First-principles data

* cubic BaSe(100) deposited on xenotime TbPO4(110): r2SCAN+rVV10 work of separation (WoS) 0.43 J m-2, shortest nearest-neighbor distance across the interface 2.81 Å, interface dipole barrier -0.97 eV
* P21/m MoTe2(001) on P-3m1 TiS2(0001): r2SCAN+rVV10 (remark: this method failed a lab check: work of separation) work of separation (WoS) 0.32 J m-2